Computed values

Within r²SCAN+rVV10, Ti5NbC3 in C2/m is found to have a work of adhesion to the MgO(001) surface from r2SCAN with the rVV10 van der Waals correction of 1.84 J m⁻² and a r2SCAN+rVV10 wetting ratio with MgO(001) of 0.31. Within r²SCAN+rVV10, La4Ga3Ge in Pmm2 is found to have a work of adhesion to the MgO(001) surface from r2SCAN with the rVV10 van der Waals correction of 0.56 J m⁻² and a r2SCAN+rVV10 wetting ratio with MgO(001) of 0.38. ZrNbGa6 in P4/mmm (partner: MgO(001), face: (1 1 1)) was studied in r²SCAN+rVV10, where its work of adhesion to the MgO(001) surface from r2SCAN with the rVV10 van der Waals correction equals 0.85 J m⁻² and its r2SCAN+rVV10 wetting ratio with MgO(001) equals 0.25. TaFeSi in Pnma was studied in r²SCAN+rVV10, where its work of adhesion to the MgO(001) surface from r2SCAN with the rVV10 van der Waals correction equals 1.04 J m⁻², its γ_int with MgO(001) (r2SCAN+rVV10) equals 3.22 J m⁻² and its r2SCAN+rVV10 wetting ratio with MgO(001) equals 0.17.